ZnCu2Ni2 (C2/m); r²SCAN; bandwidth of hyperbolic dispersion: 0.00 eV; average interband contribution to Im(ε) in the 800–2500 nm range: 28
KCsPH (P3m1); r2SCAN+rVV10 shifted to the HSE06 gap; theoretical blueshift of the absorption onset from the bandgap: 0.37 eV; lowest photon energy with direct absorption coefficient α_dir ≥ 10 μm⁻¹: 2.83 eV; linear absorption coefficient (direct transitions, 589 nm): 0.00 per μm; theoretical maximum power conversion efficiency of a 0.5 μm thick solar cell from direct absorption: 12.2 %
InAu4Cu4 (I4/m); r²SCAN; PDOS(EF) of copper 3d orbitals per eV per atom of Cu: 0.077; PDOS(EF) of gold 5d orbitals per eV per atom of Au: 0.060; PDOS(EF) of indium 5s orbitals per eV per atom of In: 0.12; PDOS(EF) of indium 5p orbitals per eV per atom of In: 0.33
AgPt2Y3 (Cmmm); r²SCAN; PDOS(EF) of yttrium 4d orbitals per eV per atom of Y: 0.67; PDOS(EF) of platinum 5d orbitals per eV per atom of Pt: 0.21; PDOS(EF) of silver 4d orbitals per eV per atom of Ag: 0.078
InAg2CaCl8 (P2/m); r2SCAN+rVV10; effective mass of electrons: 5.70 m0
AgPt3Pd2 (P-3m1); r²SCAN; colour parameter L*: 87; a*: 2; CIE b*: 4; chroma in the CIE L*a*b* colour space: 5
Pa9O2N14 (P-3); r²SCAN; electronic density of states N(EF) with SO coupling: 0.43 per eV per atom
Pt3B (P6322); r²SCAN; elastic stiffness constant C11: 286 GPa; elastic stiffness constant C12: 240 GPa; elastic stiffness constant C13: 229 GPa; elastic stiffness constant C33: 273 GPa; elastic stiffness constant C44: 54.9 GPa
Bi2PbCs3 (Ibam); r2SCAN+rVV10; PDOS(EF) of lead 6s orbitals per eV per atom of Pb: 0.39; PDOS(EF) of lead 6p orbitals per eV per atom of Pb: 0.051; PDOS(EF) of bismuth 6s orbitals per eV per atom of Bi: 0.011; PDOS(EF) of bismuth 6p orbitals per eV per atom of Bi: 1.03
Pd6Ni2Co (Fmmm); r²SCAN; slope of ln(magnetic moment) vs. ln(volume): 0.14; inverse volume compressibility: 182 GPa
Ni3Co2La (Cmmm); r²SCAN; net magnetization: 0.73 μB per atom
ZnIrCoV (F-43m); r²SCAN; Fermi-level density of states: 0.40 per eV per atom